DFT-PBEsol predicts that N$_3$TaZr (100) in No. 62 (8.6 Å film) has an ionization energy of 5.53 eV.
HISS predicts that Cs$_2$Ge$_3$Te$_5$ (010) in No. 12 (4.3 Å film) has an ionization energy of 4.71 eV.
DFT-r2SCAN gives CFFrO$_3$Pb (11$\bar{2}$0) in No. 187 (13.5 Å film) an ionization energy of 5.65 eV.
DFT-PBEsol gives the (110) surface of RbAlS2 in Ama2 (5.2 Å film) an ionization energy of 5.18 eV.
DFT-PBEsol gives the (11-20) surface of GaAl4P2As3 in R3m (4.0 Å film) an ionization energy of 5.70 eV.
r2SCAN+D3(BJ)-ATM predicts that CuSiY (11$\bar{2}$0) in No. 194 (4.1 Å film) has an ionization energy of 3.83 eV.
HSE03+SOC gives BiInSe$_3$ (100) in No. 62 (9.8 Å film) an ionization energy of 6.30 eV.
r2SCAN+D3(BJ) predicts that a sheet of Hf2TiS5Se in Cm (3 layers) has an ionization energy of 6.27 eV.
rVV10 gives a sheet of O$_3$SnZr in No. 148 (3 layers) an ionization energy of 5.07 eV.
DFT-HSE06 predicts that a sheet of ScSb3Se4Te2 in Cm (1 layer) (remark: doubtful) has an ionization energy of 5.94 eV.
DFT-r2SCAN predicts that Pb$_3$SeTe$_2$ (010) in No. 15 (6.7 Å film) has an ionization energy of 4.43 eV.
HISS predicts that a bismuth substitutional on tellurium ($\mathrm{Bi_{Te}}$) in a sheet of STeW (1 in 12) (remark: doubtful) has an ionization energy of 5.34 eV.
HISS gives the (110) surface of MgSO4 in I41/amd (4.7 Å film) an ionization energy of 10.01 eV.
r2SCAN+rVV10 predicts that LaO$_4$V (100) in No. 125 (11.5 Å film) has an ionization energy of 7.25 eV.
DFT (LDA) gives half-Heusler BiNiSc (110) in No. 216 (4.4 Å film) an ionization energy of 4.09 eV.
DFT-HSE06 gives the (010) surface of SnTiO3 in P21/m (3.7 Å film) an ionization energy of 6.59 eV.
PBEsol+D3(BJ) predicts that CdS$_2$Te$_3$Zn$_4$ (11$\bar{2}$0) in No. 160 (6.2 Å film) has an ionization energy of 5.52 eV.
BEEF-vdW gives ordered TlBr$_{0.8}$I$_{0.2}$ (110) in No. 139 (13.3 Å film) an ionization energy of 5.34 eV.
rMS-RPBEl gives a bromine substitutional on chlorine ($\mathrm{Br_{Cl}}$) in a sheet of Cl$_6$HfLi$_2$ (1 in 24) an ionization energy of 7.94 eV.
DFT-r2SCAN predicts that Al$_2$As$_4$Ba$_2$Sr (010) in No. 12 (6.2 Å film) has an ionization energy of 3.24 eV.
DFT (LDA) gives BiO$_4$Ru (001) in No. 14 (7.3 Å film) an ionization energy of 5.21 eV.
DFT-r2SCAN gives the (010) surface of Ga2Al3PAs4 in Imm2 (8.0 Å film) an ionization energy of 5.53 eV.
DFT (LDA) predicts that a sheet of Br$_2$FKSn in No. 11 (1 layer) has an ionization energy of 6.13 eV.
DFT-PBEsol gives Pb$_3$SSn$_2$Te$_4$ (11$\bar{2}$0) in No. 160 (6.7 Å film) an ionization energy of 4.40 eV.
DFT-r2SCAN predicts that AlInO$_3$ (100) in No. 62 (7.9 Å film) has an ionization energy of 6.94 eV.
DFT-PBEsol gives BaF$_6$Ti (11$\bar{2}$0) in No. 166 (3.7 Å film) an ionization energy of 8.97 eV.
r2SCAN+D4 gives CuInO$_3$ (11$\bar{2}$0) in No. 160 (8.5 Å film) (remark: doubtful: the cells may differ in a second way, such as a distortion that only some of them made, so their differences needn't come from the stated change) an ionization energy of 6.01 eV.
sX-LDA predicts that Ca$_2$O$_3$Sr (10$\bar{1}$0) in No. 164 (12.0 Å film) has an ionization energy of 3.56 eV.
DFT-HSE06 predicts that Lu$_2$MoO$_6$ (101) in No. 121 (7.7 Å film) has an ionization energy of 7.55 eV.
HSEsol+SOC predicts that Cs$_2$PdTe$_2$ (010) in No. 71 (12.3 Å film) has an ionization energy of 3.93 eV.
DFT-r2SCAN gives O$_2$Zr (110) in No. 29 (3.6 Å film) an ionization energy of 6.08 eV.
DFT-PBEsol predicts that the (001) surface of BaCdS2 in Pnma (13.8 Å film) has an ionization energy of 5.82 eV.